With r²SCAN-L, we obtain for the point defect Sb_Se (site 2 of 4) in 6R-tantalum(IV) selenide (R3m, No. 160) (substitution level 1/16) a density of states within about 0.4 eV of the Fermi level of 0.569 states/eV per atom.
With MS-B86bl, we obtain for Nb3Co (Pm-3n, No. 223) a density of states within about 0.4 eV of the Fermi level of 0.995 states/eV per atom.
With r²SCAN, we obtain for the point defect Ru_Fe in FeCo4 (P-3m1, No. 164) (doped with 25% ruthenium) a density of states within about 0.4 eV of the Fermi level of 0.791 states/eV per atom, a spin polarisation near the Fermi level of -58.79 %, a net spin moment of the cell of 36.31 μB and a largest spin moment on one atom of 2.865 μB.
With OFR2, we obtain for the point defect Bi_Mn in MnAl12 (Im-3, No. 204) (substitution level 1/4) a density of states within about 0.4 eV of the Fermi level of 0.383 states/eV per atom.
With r²SCAN, we obtain for the point defect V_N^0 (site 2 of 4) in TaNb2N3 (P-3m1, No. 164) (periodic cell with 48 atoms) a density of states within about 0.4 eV of the Fermi level of 0.221 states/eV per atom.
Calculations on InGa5N5Sb (P3m1) with r²SCAN+SOC yield a density of states within about 0.4 eV of the Fermi level of 0.096 states/eV per atom.
With r²SCAN, we obtain for Ca2MnPd9 (P4/mmm, No. 123) a density of states within about 0.4 eV of the Fermi level of 0.725 states/eV per atom, a spin polarisation near the Fermi level of -8.82 % and a largest spin moment on one atom of 4.283 μB.
With HSE06, we obtain for Ni5SbGe2S8 (P-42m, No. 111) (intermediate defect pair) a density of states within about 0.4 eV of the Fermi level of 0.502 states/eV per atom.
With BEEF-vdW, we obtain for the point defect La_Ti in Ti3Sn (Pm-3m, No. 221) (substitution level 1/24) a density of states within about 0.4 eV of the Fermi level of 1.489 states/eV per atom.
With HSE06, we obtain for the point defect Ti_i^0 in Ti6N2O (P-31m, No. 162) (periodic cell with 27 atoms) a density of states within about 0.4 eV of the Fermi level of 0.369 states/eV per atom.
With LAK, we obtain for NbW2Mo (Fm-3m) a density of states within about 0.4 eV of the Fermi level of 0.421 states/eV per atom.
With WC, we obtain for titanium digermanide (P2_1/m, No. 11) (remark: doubtful: the average over energy may be far from the value at the Fermi level itself, and can even change the other way) a density of states within about 0.4 eV of the Fermi level of 0.408 states/eV per atom.
With r²SCAN+rVV10, we obtain for the point defect Pb_Bi in Sr3Pd4Bi2Sb2 (P-3m1, No. 164) (substitution level 1/8) a density of states within about 0.4 eV of the Fermi level of 0.323 states/eV per atom.
Calculations on Pt4Cu2Al9 (P-1, No. 2) with r²SCAN yield a density of states within about 0.4 eV of the Fermi level of 0.203 states/eV per atom.
With BEEF-vdW, we obtain for Sc4Hf4Co3IrCu4 (P-43m, No. 215) a density of states within about 0.4 eV of the Fermi level of 0.763 states/eV per atom.
Calculations on NbW2S3Se3 (P3m1, No. 156) with LDA yield a density of states within about 0.4 eV of the Fermi level of 0.264 states/eV per atom.
Calculations on FePt2Au3 (Cm, No. 8) with PBEsol yield a density of states within about 0.4 eV of the Fermi level of 0.753 states/eV per atom, a spin polarisation near the Fermi level of -50.04 %, a largest spin moment on one atom of 3.063 μB and an energy of mixing from FePt5 and FeAu5 in the C2/m structure of 18.56 meV/atom.
With LDA, we obtain for the point defect Au_Ir in ordered CaIrGa0.5Al0.5 (C2/c, No. 15) (substitution level 1/8) a density of states within about 0.4 eV of the Fermi level of 0.442 states/eV per atom.
Calculations on Sc2TaRh9 (P4/mmm, No. 123) with OFR2 yield a density of states within about 0.4 eV of the Fermi level of 0.898 states/eV per atom.
With vdW-DF2, we obtain for the point defect K_Ba in BaIrGa6 (P4/mmm, No. 123) (substitution level 1/4) a density of states within about 0.4 eV of the Fermi level of 0.397 states/eV per atom.
With PBEsol, we obtain for the point defect Ag_Ni (next to 10 Cu and 2 Ni) in Ni5Cu7 (C2/m, No. 12) (substitution level 1/15) a density of states within about 0.4 eV of the Fermi level of 1.080 states/eV per atom.
Calculations on Sn substituting for S in Cu3AsS4 (P-43m) (1 in 16) with LDA yield a density of states within about 0.4 eV of the Fermi level of 0.324 states/eV per atom.
Calculations on the point defect Co_Ni (next to 1 Ti and 7 Zn) in TiNi3Zn2 (P-3m1, No. 164) (doped with 16.7% cobalt) with PBEsol yield a density of states within about 0.4 eV of the Fermi level of 0.718 states/eV per atom.
Calculations on La2AsTe (Pmmn) with r²SCAN+D4 yield a density of states within about 0.4 eV of the Fermi level of 0.427 states/eV per atom.